r²SCAN gives monoclinic C3Cr2Lu2 (C2/m, monoclinic) (biaxial ε∥ = +1.6%, (100) plane) a longest Lu bond length in the first coordination shell of 2.576 Å and an out-of-plane strain normal to (100) of -1.677 %.